Calculated properties

Q: What does VASP (PBE) give for ⅔ F + ⅓ Cl on Si(111) at +1.2% strain?
A: The grafting energy is -0.768 eV per site, the ionisation potential is 6.21 eV and the electron affinity is 5.71 eV.

Q: What does r2SCAN+rVV10 give for BaBi2O6 (P-31m, #162)?
A: The formation energy is -1.55 eV/atom.